Calculated properties

compound & symmetry & functional & density of electronic states g(E) within roughly 0.4 eV on either side of the Fermi level [states/eV per atom] & spin polarization ratio near the Fermi energy [%] & maximum spin magnetic moment on a single atom [μ_B] \\
\hline
orthorhombic TiNbO4 & Pmma & optB88-vdW & 0.495 & 28.63 & 0.358 \\